Simulation summary

Formula, Symmetry, Case, Functional, Remark, Result
Ni5AlP, P4/mmm, "(113) surface, no spin", r²SCAN, -, work function Φ 4.90 eV
SrCu2O4(011) slab, Fmmm, -, the study of adsorption in HSE06 (starting from r2SCAN's structures), -, HSE06 adsorption energy of OH 2.11 eV
CaY7Ge8Te24, R3, -, r2SCAN+rVV10, -, volume 33.3 Å³/atom
CuZn5S5Br, Pmc2_1, -, r2SCAN+rVV10, -, ρ 4.38 g/cm³; energy above the lowest-energy combination of other phases 34 meV per atom; E_coh 3.29 eV atom⁻¹
Zr5Sb3O, Pnma, -, r²SCAN, -, formation energy -1.20 eV atom⁻¹
CsHf9In2Bi3, P-3m1, -, r2SCAN+rVV10, -, volume 25.8 Å³/atom
ErPt5Al2, I4/mmm, -, r²SCAN, -, ρ 15.93 g/cm³; energy above the lowest-energy combination of other phases -47 meV per atom; DOS at the Fermi level 0.18 per eV per atom
Ba2Ga2O5, Imma, -, r2SCAN+U, -, ρ 6.31 g/cm³
BiAlO3, R-3, -, "a calculation of effective masses (r2SCAN on HSE06's structure, without spin-orbit coupling)", -, energy separation between the highest and second-highest valence bands at the VBM k-point 0.54 eV
pyrochlore samarium pyrogermanate, -, -, r²SCAN, 4f levels left out, calculated VBM–CBM gap 3.59 eV
(As4S5)(S8)3, P1, -, r2SCAN+rVV10, -, ρ 2.25 g/cm³; energy above the lowest-energy combination of other phases 36 meV per atom; E_coh 3.09 eV atom⁻¹
GaGeAsO6, P312, -, r2SCAN+rVV10, -, volume 9.4 Å³/atom
SrRu2P2(001) slab, I4/mmm, -, r²SCAN, -, surface energy per unit area 0.86 J m-2
Mg5Cr7O16, C2221, "element: O, u: Cr 3", r2SCAN+U with 3 eV on Cr, -, O vacancy formation energy E_vac at the surface 2.12 eV
Mg3SnO2(PO4)2, P2_1/c, -, r2SCAN+rVV10, -, calculated VBM–CBM gap 4.43 eV
Ba2SiTe4, P21/m, -, r2SCAN+rVV10, -, net magnetization 0.00 μB per atom
zinc indium selenide, Fd-3m, -, DD-RSH-CAM with spin-orbit coupling, -, calculated excess of the smallest direct bandgap over the fundamental bandgap at the DD-RSH-CAM level 0.06 eV
Ta12MoO33, C2, -, HSE06, -, calculated minimum vertical gap between the valence and conduction bands 4.12 eV
Ca15Mg6Sb4As2S12, C2/m, -, r2SCAN+rVV10, -, calculated VBM–CBM gap 1.16 eV
AlSiAsO6, P4_2nm, -, r²SCAN, -, calculated VBM–CBM gap 3.45 eV
GeTa4O12, I-4, -, r²SCAN, -, electronic contribution to the dielectric constant from r2SCAN 4.39
CaMg4Bi2Te2, P-3m1, -, r2SCAN+rVV10, -, volume 31.2 Å³/atom
PtTi13O28, C2, -, r2SCAN+U, -, net magnetization 0.00 μB per atom
Mg2Cu, Fddd, -, RPBE, -, E_ads(H) from RPBE -0.23 eV